YAlWO5 in Pbam
functional: r²SCAN
net magnetization: 0.00 Bohr magnetons per atom

IrPd2Sb2Te in Pnma
functional: r²SCAN
net magnetization: 0.00 Bohr magnetons per atom